First-principles data

3C-SiC (space group F-43m), interstitial Si, 3C polytype, charge +1, spin 1/2, about Cs symmetry, nucleus: C with 4 Si at 1.75 to 1.93 Å, 1.75 Å from the atom with the most spin | PBEsol on HSE06 geometries (remark: this charge is never the stable one; the state is in doubt) | isotropic HFCC for ¹³C: 8.18 MHz | b(¹³C) (where A∥ = a + 2b): 2.29 MHz | site spin magnetisation (Voronoi-cell integration): 0.023 electrons
cubic C (space group Fd-3m), Cl substitutional, charge +1, spin 1, about C2v symmetry, nucleus: C with 4 C at 1.52 to 1.54 Å, 3.65 Å from the atom with the most spin, mean of 4 alike | DD-PBE0 on HSE06 geometries | isotropic HFCC for ¹³C: 7.46 MHz | b(¹³C) (where A∥ = a + 2b): 0.76 MHz | site spin magnetisation (Voronoi-cell integration): 0.012 electrons